{"formula": "AuCoS₂", "sg": "R-3m", "xc": "DFT (PBEsol)", "elastic stiffness c33 [GPa]": 371.3, "elastic stiffness c44 [GPa]": 26.30, "Poisson's ratio from the Hill-averaged bulk and shear moduli": 0.337, "polycrystalline longitudinal sound velocity [km/s]": 4.800, "isotropic aggregate VS [km/s]": 2.378, "Debye temperature ΘD from the average sound velocity [K]": 313.7}
{"formula": "KLi₂SbS₄", "sg": "I-42m", "xc": "HSE06 hybrid DFT", "elastic stiffness c33 [GPa]": 26.56, "elastic stiffness c44 [GPa]": 15.76, "Poisson's ratio from the Hill-averaged bulk and shear moduli": 0.269, "polycrystalline longitudinal sound velocity [km/s]": 4.144, "isotropic aggregate VS [km/s]": 2.329, "Debye temperature ΘD from the average sound velocity [K]": 266.7}